C6H4F8N2O6 [P-1, #2], +1.6% biaxial strain in the (100) plane, other dimensions held; rVV10; E(ε) − E(0) 0.647 meV per atom; average in-plane stress (σxx + σyy)/2 (tensile > 0) 0.542 GPa
hexagonal dichromium nitride, +3% uniaxial strain along [1-100], other dimensions held; r2SCAN (remark: doubtful); E(ε) − E(0) 12.51 meV per atom
ordered Hg0.75Zn0.25S0.5Te0.5 [P3m1, #156], -1.2% biaxial strain in the (0001) plane; vdW-DF2; E(ε) − E(0) 1.804 meV per atom; average in-plane stress (σxx + σyy)/2 (tensile > 0) -0.798 GPa
BaAs2O6 [C2/c], +1.5% uniaxial strain along [001], other dimensions held; SevenNet-0+D3(BJ) (machine-learned potential); E(ε) − E(0) 1.377 meV per atom; σ (uniaxial, tension positive) 2.016 GPa
fluorite-type neptunium dihydride, +2.4% biaxial strain in the (001) plane, other dimensions held; HSE06 (remark: not the ground state; doubtful: the cells may be in different spin or electronic states, so their differences needn't come from the stated change); E(ε) − E(0) 0.772 meV per atom; average in-plane stress (σxx + σyy)/2 (tensile > 0) 2.994 GPa
Ba2CdS3 [Pnma, #62], +3.6% shear strain between [100] and [001]; PBEsol; E(ε) − E(0) 2.802 meV per atom; τ 0.911 GPa
VMnAl2 [P4/mmm, #123], +3% biaxial strain in the (001) plane, other dimensions held; SevenNet-0 (machine-learned potential); E(ε) − E(0) 19.56 meV per atom; average in-plane stress (σxx + σyy)/2 (tensile > 0) 6.742 GPa
Pt2PdFe9 [P4/mmm, #123], -0.5% uniaxial strain along [001]; EAM (force field); E(ε) − E(0) 0.004 meV per atom; σ (uniaxial, tension positive) -0.023 GPa
plutonium(III) oxide [P-3m1, #164], +3.6% uniaxial strain along [11-20]; MACE-MPA-0 (machine-learned potential); E(ε) − E(0) 4.789 meV per atom; σ (uniaxial, tension positive) 2.937 GPa
cubic perovskite BaNbO3 [Pm-3m], +0.5% biaxial strain in the (111) plane; PET-MAD-S 1.6 (machine-learned potential); E(ε) − E(0) 0.623 meV per atom; average in-plane stress (σxx + σyy)/2 (tensile > 0) 1.452 GPa
ZrRuMnAl [F-43m], +1.6% uniaxial strain along [001], other dimensions held; PET-OMat-S (machine-learned potential); E(ε) − E(0) 2.188 meV per atom; σ (uniaxial, tension positive) 2.836 GPa
TiWAl6 [C2/m, #12], +1% uniaxial strain along [100], other dimensions held; MACE-MPA-0 (machine-learned potential); E(ε) − E(0) 1.355 meV per atom; σ (uniaxial, tension positive) 2.875 GPa
BaIn2O4 [P2_1/m, #11], +1.6% biaxial strain in the (100) plane; r2SCAN; E(ε) − E(0) 4.378 meV per atom; average in-plane stress (σxx + σyy)/2 (tensile > 0) 2.935 GPa
Au2Cu [Cmcm, #63], +2% biaxial strain in the (001) plane; PET-MAD-S 1.6 (machine-learned potential); E(ε) − E(0) 4.525 meV per atom; average in-plane stress (σxx + σyy)/2 (tensile > 0) 2.210 GPa
CaAgSb [Pnma], +1.5% biaxial strain in the (001) plane, other dimensions held; PBEsol; E(ε) − E(0) 3.771 meV per atom; average in-plane stress (σxx + σyy)/2 (tensile > 0) 1.803 GPa
W3CrO12 [Cm, #8], +2% biaxial strain in the (001) plane; MACE-MPA-0 (machine-learned potential); E(ε) − E(0) 8.392 meV per atom; average in-plane stress (σxx + σyy)/2 (tensile > 0) 4.241 GPa